Calculated properties

Within ωB97M(2) with measured sublimation enthalpies, the reaction Ir(cod)Cp(g) + 23/5 N2H4(g) → Ir(s) + 46/5 HCN(g) + 11/2 H2(g) + 19/5 CH4(g) (cod: 1,5-cyclooctadiene) (remark: the same calculation in ωB97M-V missed its lab check) is found to have an enthalpy change of the reaction at 298 K of 3.84 eV.
Within ωB97M(2) with measured sublimation enthalpies and rev-vdW-DF2's formation energy of the solid, the reaction MoH2Cp2(g) + Si2H6(g) → MoSi2(s) + 2 CpH(g) + 3 H2(g) (remark: the same calculation in ωB97M-V missed its lab check) is found to have an enthalpy change of the reaction at 298 K of -1.72 eV.
Within ωB97M-V with measured sublimation enthalpies, the reaction Rh(hfac)(CO)2(g) + 5/4 HCHO(g) → Rh(s) + 2 CF3CHO(g) + 1/2 C2H2(g) + 13/4 CO(g) + 1/4 H2(g) (hfac: hexafluoroacetylacetonate) (remark: this method missed its lab check) is found to have an enthalpy change of the reaction at 298 K of 1.93 eV.
Within ωB97M(2) with measured sublimation enthalpies and rev-vdW-DF2's formation energy of the solid, the reaction 2 Ni(EtCp)2(g) + 3/2 [AlCl3]2(g) + 5/2 H2(g) → Ni2Al3(s) + 4 cyclo[C(CHCH3)CHCHCHCH](g) + 9 HCl(g) (remark: the same calculation in ωB97M-V missed its lab check) is found to have an enthalpy change of the reaction at 298 K of 13.18 eV.
the reaction 1/2 [RuCl2(CO)3]2(g) + H2O(g) → Ru(s) + CO2(g) + 2 CO(g) + 2 HCl(g) was studied in CCSD(T) with measured sublimation enthalpies, where its enthalpy change of the reaction at 298 K equals 1.73 eV.
Within CCSD(T) with measured sublimation enthalpies and rev-vdW-DF2's formation energy of the solid, the reaction 5 Mo(CO)6(g) + 3/2 Si2Cl6(g) + 9/2 H2(g) → Mo5Si3(s) + 30 CO(g) + 9 HCl(g) is found to have an enthalpy change of the reaction at 298 K of 15.86 eV.
the reaction 5 Ti(CH3)2Cp2(g) + 13 SiH4(g) → Ti5Si3(s) + 10 cyclo[CH(SiH3)CHCHCHCH](g) + 5 C2H4(g) + 16 H2(g) was studied in ωB97M(2) with measured sublimation enthalpies and rev-vdW-DF2's formation energy of the solid (remark: the same calculation in ωB97M-V missed its lab check), where its enthalpy change of the reaction at 298 K equals 6.93 eV.
Within CCSD(T) with measured sublimation enthalpies and rev-vdW-DF2's formation energy of the solid, the reaction 6 Al(C2H5)3(g) + 1/2 [ScI3]2(g) → Al3Sc(s) + 3 Al(C2H5)2I(g) + 6 C2H4(g) + 6 C2H6(g) is found to have an enthalpy change of the reaction at 298 K of 0.25 eV.
the reaction Ni(acac)2(g) + SiH3CH3(g) → NiSi(s) + 2 Hacac(g) + 1/5 CH2CCHCCH(g) + 8/5 H2(g) (Hacac: acetylacetone (enol), acac: acetylacetonate) was studied in ωB97M-V with measured sublimation enthalpies and rev-vdW-DF2's formation energy of the solid (remark: this method missed its lab check), where its enthalpy change of the reaction at 298 K equals -0.23 eV.
the reaction IrCp(CO)2(g) + 15/7 AlH(CH3)2(g) → IrAl(s) + 8/7 AlCp(g) + 2 CO(g) + 25/7 CH4(g) was studied in ωB97M-V with measured sublimation enthalpies and rev-vdW-DF2's formation energy of the solid (remark: this method missed its lab check), where its enthalpy change of the reaction at 298 K equals -2.94 eV.
the reaction NiCp2(g) + 10 NH3(g) → Ni(s) + 10 HCN(g) + 15 H2(g) was studied in ωB97M(2) with measured sublimation enthalpies (remark: the same calculation in ωB97M-V missed its lab check), where its enthalpy change of the reaction at 298 K equals 16.25 eV.
the reaction Cu(hfac)(cod)(g) + 11/6 [AlH(CH3)2]3(g) → CuAl2(s) + AlH2(hfac)(g) + 5/2 Al(CH3)3(g) + cod(g) + 7/2 CH4(g) (cod: 1,5-cyclooctadiene, hfac: hexafluoroacetylacetonate) was studied in ωB97M(2) with measured sublimation enthalpies and rev-vdW-DF2's formation energy of the solid (remark: the same calculation in ωB97M-V missed its lab check), where its enthalpy change of the reaction at 298 K equals -0.95 eV.
Within ωB97M-V with measured sublimation enthalpies, the overall reaction PtF6(g) + 2NH3(g) = Pt(s) + N2(g) + 6HF(g) (remark: this method missed its lab check) is found to have an enthalpy change of the reaction at 298 K of -10.10 eV.
Within ωB97M-V with measured sublimation enthalpies, the reaction 1/2 [Cu(Me-amd)]2(g) + 5/2 H2O2(g) → Cu(s) + CH3NC(CH3)NCO(g) + 4 H2O(g) (Me-amd: N,N'-dimethylacetamidinate) (remark: this method missed its lab check) is found to have an enthalpy change of the reaction at 298 K of -7.70 eV.
the reaction Ru(EtCp)2(g) + Al(CH3)3(g) → RuAl(s) + 14/3 CH3CCH(g) + 11/12 C2H4(g) + 7/6 CH4(g) was studied in CCSD(T) with measured sublimation enthalpies and rev-vdW-DF2's formation energy of the solid, where its enthalpy change of the reaction at 298 K equals 6.93 eV.
the reaction Ti(CH3)Cl3(g) + 2 SiH3Cl(g) → TiSi2(s) + CH4(g) + 5 HCl(g) was studied in ωB97M(2) with measured sublimation enthalpies and rev-vdW-DF2's formation energy of the solid (remark: the same calculation in ωB97M-V missed its lab check), where its enthalpy change of the reaction at 298 K equals 1.81 eV.
Within ωB97M(2) with measured sublimation enthalpies and rev-vdW-DF2's formation energy of the solid, the reaction Cu(hfac)2(g) + 2 [Al(CH3)2Cl]2(g) + 21/2 H2(g) → CuAl(s) + Al(hfac)(CH3)2(g) + 2 Al(CH3)Cl2(g) + CH3CCH(g) + C2H4(g) + 4 CH4(g) + 2 H2O(g) + 6 HF(g) (hfac: hexafluoroacetylacetonate) (remark: the same calculation in ωB97M-V missed its lab check) is found to have an enthalpy change of the reaction at 298 K of -5.38 eV.
the reaction W((CH3)3CN)2(N(CH3)2)2(g) + 24 N2O(g) → W(s) + 12 CO2(g) + 15 H2(g) + 26 N2(g) was studied in ωB97M-V with measured sublimation enthalpies (remark: this method missed its lab check), where its enthalpy change of the reaction at 298 K equals -68.00 eV.
the reaction 31 Ni(Me-amd)2(g) + 12 SiHCl3(g) → Ni31Si12(s) + 62 CH3NC(CH3)NCH2(g) + 19 H2(g) + 36 HCl(g) (Me-amd: N,N'-dimethylacetamidinate) was studied in CCSD(T) with measured sublimation enthalpies and rev-vdW-DF2's formation energy of the solid, where its enthalpy change of the reaction at 298 K equals 61.81 eV.
Within ωB97M-V with measured sublimation enthalpies, the reaction 2 MoOCl4(g) + 3 H2(g) → Mo(s) + MoO2Cl2(g) + 6 HCl(g) (remark: this method missed its lab check) is found to have an enthalpy change of the reaction at 298 K of -1.35 eV.
Within CCSD(T) with measured sublimation enthalpies and rev-vdW-DF2's formation energy of the solid, PtF6(g) + 5/2 SiH2Cl2(g) -> PtSi(s) + 3/2 SiF4(g) + 5 HCl(g) is found to have an enthalpy change of the reaction at 298 K of -17.43 eV.
the reaction Co(acac)2(g) + (CH3)3CNH2(g) → Co(s) + 2 OCHCHCO(g) + CHCNH2(g) + 3 C2H6(g) (acac: acetylacetonate) was studied in ωB97M(2) with measured sublimation enthalpies (remark: the same calculation in ωB97M-V missed its lab check), where its enthalpy change of the reaction at 298 K equals 5.62 eV.